{"compound": "MoCu3RuNi3", "space_group": "Aem2, no. 39", "method": "DFT-r2SCAN", "density of states within about 0.4 eV of the Fermi level [states/eV per atom]": 0.972, "energy relative to the Pmm2 order [meV/atom]": -48.75}